compound, symmetry, method, mean net atomic charge of V from Bader analysis [e], mean net atomic charge of O from Bader analysis [e]
V3O7, P2_1, r2SCAN+U, 2.33, -1.00